amorphous In-Ga oxide (In:Ga = 2:1), O atom (bonded to 4 In at 2.11 to 2.28 Å), defect-free, quenched sample 6 | r2SCAN (remark: such values missed their lab check; a learned potential made the glass; the sign means little, as η is near 1) | ¹⁷O quadrupolar coupling constant C_Q: 1.98 MHz | asymmetry parameter η of the electric field gradient tensor: 0.96